Simulation summary

Task: estimate the HSE12s result for HfZr2S2TeSe3 in Cm (remark: doubtful: it includes the strain energy of another functional's geometry).
Answer: ΔH_mix relative to HfZr2S2Se4 (Cm) and HfZr2S2Te4 (Cm) 2.807 meV/atom